First-principles data

r2SCAN run on VFeRh₁₄ (space group #123), Pt_Rh defect (site 4 of 5), on 1 of 28 sublattice sites finished: electronic density of states near the Fermi level (within about 0.4 eV) = 1.077 states/eV per atom, degree of spin polarisation around EF = 1.27 %, net spin magnetic moment per cell = 7.582 μ_B, largest on-site spin moment = 3.318 μ_B
PBEsol run on Pd₃PtCu₂Al₂ (space group #42) finished: formation energy from the elements = -0.64 eV/atom
HSE06 run on Co2Pd3Ni (space group Cm), Zn substituting for Ni, 1 in 6 finished: electronic density of states near the Fermi level (within about 0.4 eV) = 0.334 states/eV per atom, degree of spin polarisation around EF = -28.69 %
r2SCAN run on Cs₂TaF₂Br₄ (space group #12) finished: electronic density of states near the Fermi level (within about 0.4 eV) = 0.300 states/eV per atom
PBEsol run on YRh₂Pt (space group #12), neutral V_Y defect (16-fold site), 36-atom simulation cell, with respect to the elemental phases finished: formation energy E_f = 4.77 eV
GFN1-xTB (tight binding) run on MoSi₅C₆ (space group #156), Sb_Si defect (site 4 of 5), on 1 of 20 sublattice sites finished: electronic density of states near the Fermi level (within about 0.4 eV) = 0.197 states/eV per atom
HISS run on ScGeO, (100)-oriented slab, film thickness ~7 Å, plane indexed on the ordered lattice, Lu replacing the outermost Sc atoms finished: workfunction = 3.72 eV
r2SCAN run on La2Ni3ZnSi4 (space group P-4m2), neutral Si-on-Ni antisite (4-fold site), 30-atom cell finished: mean outward NN displacement Δr around the defect = 0.095 Å, maximum atomic displacement in the host lattice = 0.100 Å
r2SCAN run on CdZnS₂, (110)-oriented slab, t_film ≈ 10 Å, surface ∥ parent {21-30}_hex, O replacing the outermost S finished: electron affinity (EA) = 3.92 eV
PBEsol run on Sc₆As₃Sb₂Bi (space group #12) finished: calculated band gap Eg = 0.00 eV
r2SCAN run on IrPtSi (space group #216), (110) face, film thickness 8.0 Å finished: workfunction = 5.13 eV
PBEsol run on Hf2RuPdBi2 (space group I-42d) finished: B0 = 132 GPa
HSE06 run on Mg3Au2Zn2 (space group Cmmm) (remark: doubtful) finished: electronic density of states near the Fermi level (within about 0.4 eV) = 0.230 states/eV per atom
HSE06 run on Ga6N2PAs3 (space group P1), C substituting for N (site 2 of 2), 1 in 4 finished: ΔE_sub = 1.62 eV
PBEsol run on Ti₂RuNiSb₂ (space group #122), (110) face, film thickness 4.2 Å finished: electron affinity (EA) = 4.07 eV
r2SCAN run on Mo₃MnGa₂C₂ (space group #156), (112̄0) face, film thickness 7.5 Å finished: electronic density of states near the Fermi level (within about 0.2 eV) = 0.481 states/eV per atom, degree of spin polarisation around EF = -0.75 %, largest on-site spin moment = 3.342 μ_B
PBEsol+SOC run on Sc₂Ru₆B (space group #225) finished: electronic density of states near the Fermi level (within about 0.4 eV) = 1.299 states/eV per atom
SCAN run on Na₂Ge₃P₃ (space group #2), Ba_Na defect (12-fold site), on 1 of 8 sublattice sites (remark: doubtful: it includes the strain energy of another functional's geometry) finished: ΔE_sub = -0.36 eV
SevenNet-l3i5 (machine-learned potential) run on SrIr₂In₂ (space group #139) finished: single-crystal elastic constant C44 = 16.02 GPa, Poisson's ratio νH in the Hill approximation = 0.414, vL (polycrystal) = 3.291 km/s, polycrystalline transverse sound velocity = 1.260 km/s, Debye temperature ΘD from the average sound velocity = 148.9 K
HSE12 run on NaAlP₂Se₆ (space group #5), two-dimensional (2D) nanosheet, thickness 1 layer finished: electron affinity (EA) = 3.43 eV
LDA run on Fe₃Pt (space group #223) finished: electronic density of states near the Fermi level (within about 0.4 eV) = 1.105 states/eV per atom, degree of spin polarisation around EF = -32.06 %, largest on-site spin moment = 2.546 μ_B [experiment: Fe3Pt (Cu3Au type, Pm-3m): ordered moment = 2.7 μB (for Fe, 4.2 K, atomically ordered)]
r²SCAN+D3(BJ) run on vanadyl phosphate (VPO₅) (space group #129), two-dimensional (2D) nanosheet, 2L finished: VBM depth below vacuum = 7.98 eV
LDA run on NiAl₅ (space group #164), (101̄0) face, film thickness 7.3 Å (remark: doubtful: it includes the strain energy of another functional's geometry) finished: E_surf = 1.20 J/m^2
r2SCAN run on Hf4GaC3 (space group P63/mmc), Si substituting for C (site 2 of 2), 1 in 18 finished: electronic density of states near the Fermi level (within about 0.4 eV) = 0.192 states/eV per atom
r2SCAN run on Ag₂Sb₂SeS₅ (space group #8) finished: D_calc = 4.645 g/cm^3, mean NN distance = 2.485 Å, lattice parameter a = 14.55 Å, b-axis length = 3.805 Å, c-axis length = 9.563 Å, cell angle beta (conventional cell) = 109.4 degrees
HSE06 run on Cs2AgPbBrCl5 (space group I4) finished: formation energy from the elements = -1.36 eV/atom
PBEsol run on L12 Fe₃Ge, Pb_Ge defect, on 1 of 8 sublattice sites finished: ΔE_sub = 2.55 eV
r2SCAN run on NpS₂ (space group #129), (001) face, film thickness 14.9 Å finished: calculated band gap Eg = 0.00 eV
r2SCAN run on BaMgAu₂Zn₂ (space group #12), neutral Oᵢ defect, 24-atom simulation cell, with respect to the elemental phases finished: formation energy E_f = -3.44 eV
HSE06 run on ScTiPd2 (space group P4/mmm), neutral Sc vacancy, 32-atom cell, from the pure elements (remark: doubtful: it includes the strain energy of another functional's geometry) finished: formation energy E_f = 1.46 eV
BEEF-vdW run on ZrTi₄Fe₅ (space group #123) finished: electronic density of states near the Fermi level (within about 0.4 eV) = 0.585 states/eV per atom
PET-MAD-S 1.6 (machine-learned potential) run on HfPtGe (space group #62), neutral Ptᵢ defect, 24-atom simulation cell, with respect to the elemental phases finished: formation energy E_f = 3.24 eV